Crystal	Case	Functional	Remark	Mo-Mo bond length (min) [angstrom]	Largest bonded Mo–Mo distance [angstrom]	Shortest Mo(surface)–C(adsorbate) bond length [angstrom]	Longest Mo–C bond length to the adsorbate [angstrom]
uncovered (110) face of molybdenum	surface Mo atom (bonded to 10 Mo, and to 3 C of the adsorbate; 0.1 Å above the adsorbate-free surface's top heavy atom) beside the adsorbed product of the step CoCp2 → Co(C5H5)* + C5H5*, at a coverage of 0.89/nm²	r²SCAN+rVV10	the product may have lower forms	2.72	3.19	2.24	2.55